{"compound": "CuAl2-type Zr₂Ni (3 1 0) surface", "system": "spin polarisation off", "method": "r2SCAN", "electron work function [eV]": 3.6}
{"compound": "Ba3GaN3", "space_group": "P63/m", "method": "r2SCAN", "volumetric mass density [g/cm^3]": 5.42, "energy above the lowest-energy combination of other phases [meV per atom]": -11, "cohesive energy Ec [eV atom⁻¹]": 4.02}
{"compound": "PdCu₂", "space_group": "P3̄m1", "method": "r2SCAN", "shear elastic modulus [GPa]": 61, "Young's modulus [GPa]": 163}
{"compound": "ZrSn₂O₆", "space_group": "P4₂/mnm", "method": "r2SCAN", "volume per atom [A^3/atom]": 12}